According to BEEF-vdW on rescaled rev-vdW-DF2 geometries, subsurface interstitial N under the Rh(111) surface (the most weakly bound atom of an adsorbed layer of 10.6 N atoms/nm² (6 per cell), with the others left on the surface, most stable site up to 2.15 Å deep) (remark: the same calculation in rev-vdW-DF2 missed its lab check on pure metals; reference state: metastable, as a structure with two adatoms bonded lies lower) has a relative energy (on-surface nitrogen taken as zero) of -0.10 eV.